HSE06 (partly with r²SCAN force constants) + T-matrix and Boltzmann transport gives a nickel interstitial defect (Ni_{i}) in 4H-SiC (4H polytype, charge +1, 1 unpaired electron, no free-carrier scattering, direction-averaged) (remark: the same calculation in r2SCAN missed its lab check on dopants that give free carriers; the defect's scattering is probably a little low; leaves out scattering by the defect's spin or reorientation; rough, as its electronic state depends on the k-points) a lattice thermal conductivity (LTC) with 1 × 10^17 defects/cm^3 at T = 300 K of 468 W m⁻¹ K⁻¹, a 300 K lattice thermal conductivity at a defect density of 1E18 cm-3 of 443 W m⁻¹ K⁻¹, a κ_lat(300 K) at a defect concentration of 1×10¹⁹ cm⁻³ of 338 W m⁻¹ K⁻¹ and a κL at 300 K with 1 × 10²⁰ defects/cm³ of 174 W m⁻¹ K⁻¹.
r²SCAN + T-matrix and Boltzmann transport gives an aluminum interstitial defect (Al_{i}) in rhombohedral ZnInGaO4 (R3m) (ordered structure, charge state +3, phonon-carrier scattering neglected, directionally averaged) (remark: this method missed its lab check on dopants that give free carriers; the defect's scattering is probably a little low; the real, disordered material conducts heat much less well) a lattice thermal conductivity (LTC) with 1 × 10^17 defects/cm^3 at T = 300 K of 24.0 W m⁻¹ K⁻¹, a 300 K lattice thermal conductivity at a defect density of 1E18 cm-3 of 23.7 W m⁻¹ K⁻¹, a κ_lat(300 K) at a defect concentration of 1×10¹⁹ cm⁻³ of 21.9 W m⁻¹ K⁻¹, a κL at 300 K with 1 × 10²⁰ defects/cm³ of 14.9 W m⁻¹ K⁻¹ and a lattice thermal conductivity at 300 K for a defect concentration of 1 × 10²¹ cm⁻³ of 6.89 W m⁻¹ K⁻¹.